Computed values

Q: What does hybrid DFT (HSE06) give for monoclinic Bi$_2$FeF$_8$ in C2/m, #12?
A: The theoretical electronic band gap is 3.12 eV.

Q: What does r2SCAN+U shifted to the HSE06 gap give for monoclinic K$_4$Co(PO$_4$)$_2$ in C2/m, #12?
A: The refractive index along the b axis at 589 nm is 1.60, the index of refraction at 589 nm along a principal axis tilted 41° from a is 1.61 and the refractive index at 589 nm at 36° to the c axis is 1.64.

Q: What does DFT (r2SCAN) give for rhombohedral Rb$_3$AsF$_6$ in R3, #146?
A: The per-atom electron population of the occupied Rb(4p) states is 6.0, the normalized first moment of the occupied Rb 4p projected density of states about the VBM is -9.00 eV, the per-atom electron population of the occupied As(4s) states is 1.7, the normalized first moment of the occupied As 4s projected density of states about the VBM is -6.99 eV, the per-atom electron population of the occupied As(4p) states is 1.3 and the normalized first moment of the occupied As 4p projected density of states about the VBM is -4.91 eV.

Q: What does DFT (r2SCAN) give for hexagonal Hf$_4$AuInC$_2$ in P$\bar{6}$m2, #187?
A: The theoretical electronic band gap is 0.00 eV.

Task: estimate the DFT (r2SCAN) result for PtAlIrO6 in P-31c.
Answer: net magnetic moment μ 0.22 μB/atom

Task: estimate the r2SCAN+rVV10 result for monoclinic Ba$_2$TiSe$_5$ in P2$_1$/c, #14.
Answer: mean atomic volume 28.7 Å³/atom

Q: What does r2SCAN+U give for monoclinic BaFeCr$_2$O$_8$ in C2/m, #12?
A: The absolute difference between majority- and minority-spin VBM energies is 1.40 eV and the opposite-spin CBM relative to the overall CBM is 0.32 eV.

Task: estimate the r2SCAN+U result for orthorhombic NaFe(SeO$_3$)$_2$ in Pnma, #62.
Answer: electric field gradient (EFG) V$_{zz}$ at sodium nuclei -0.29 ×10²¹ V/m², asymmetry parameter of the electric field gradient at Na 0.74, magnitude of C$_Q$(Na) 0.720 MHz, Na NQR frequency ν$_{NQR}$ (highest line) 0.391 MHz, electric field gradient (EFG) V$_{zz}$ at iron nuclei -2.03 ×10²¹ V/m² and asymmetry parameter of the electric field gradient at Fe 0.17

Q: What does DFT (r2SCAN) give for orthorhombic Mg$_6$Rh$_5$ in Immm, #71?
A: The ratio of absorption cross-section to particle volume for a small sphere suspended in water at wavelengths of 400 to 700 nm is 24 μm²/μm³ and the ratio of absorption cross-section to particle volume for a small sphere suspended in water at wavelengths of 700 to 1350 nm is 6.1 μm²/μm³.

Task: estimate the r2SCAN+U result for monoclinic FeTaO$_4$ in C2/m, #12.
Answer: spacing between the uppermost valence band and the next one of like spin 0.13 eV

Task: estimate the DFT (r2SCAN) result for monoclinic Ce$_5$NpN$_6$ in C2/m, #12.
Answer: mean atomic volume 16.1 Å³/atom

Task: estimate the DFT (r2SCAN) result for tetragonal SrCuAgGe$_2$ in I$\bar{4}$m2, #119.
Answer: ratio of absorption cross-section to particle volume for a small sphere suspended in water at wavelengths of 400 to 700 nm 17 μm²/μm³ and ratio of absorption cross-section to particle volume for a small sphere suspended in water at wavelengths of 700 to 1350 nm 12 μm²/μm³

Task: estimate the DFT (r2SCAN) result for monoclinic Li$_5$TiP$_3$ in C2/c, #15.
Answer: per-atom electron population of the occupied Ti(3d) states 2.8, normalized first moment of the occupied Ti 3d projected density of states about the VBM -1.68 eV, per-atom electron population of the occupied P(3p) states 4.5 and normalized first moment of the occupied P 3p projected density of states about the VBM -1.61 eV

Q: What does DFT (r2SCAN) give for NiGe in P4/nmm?
A: The Ni 3d partial density of states at the Fermi level per eV per Ni atom is 0.31, the Ge 4s partial density of states at the Fermi level per eV per Ge atom is 0.050 and the Ge 4p partial density of states at the Fermi level per eV per Ge atom is 0.19.

Task: estimate the DFT (r2SCAN) result for tetragonal MgAuZn in I4mm, #107.
Answer: reflectance (λ = 450 nm) 64 %, reflectance (λ = 550 nm) 61 %, reflectance (λ = 633 nm) 62 % and reflectance (λ = 650 nm) 63 %

Task: estimate the DFT (r2SCAN) result for tetragonal MgCoRh$_2$ in P4/mmm, #123.
Answer: L* (CIELAB colour) 84, color coordinate a* 0.00, b* value -1 and metric chroma C*$_{ab}$ 1